Computed values

| crystal | space group | functional | cell volume per atom [Å^3/atom] |
|---|---|---|---|
| K4FeTe3O12 | R-3m | r²SCAN | 13.4 |
| ScCaAgTe3 | Cmcm | r2SCAN+rVV10 | 27.5 |
| SnRa2K4As4 | Pna21 | r2SCAN+rVV10 | 35.7 |
| MnAgK2Br6 | P21/c | r2SCAN+U | 29.4 |